Calculated properties

1. Pr2NBi [P4/nmm]: EV93 magnetic moment 1.0 μB/atom
2. LiMnO2 [Fddd]: SOGGA calculated largest spacing between adjacent energy levels near the Fermi level 0.930 eV, calculated E_gap (HOMO-LUMO) 0.930 eV